tetragonal AgFeS₂ (I4̄) was studied in evGW@r2SCAN, where its calculated lowest direct bandgap equals 2.751 eV.